{"formula": "BiAmO2Cl2", "sg": "P4mm", "xc": "HSE06", "calculated energy gap [eV]": 2.49}
{"formula": "Au1 F5 Pb1", "sg": "No. 15", "xc": "HSE06", "calculated energy gap [eV]": 2.72}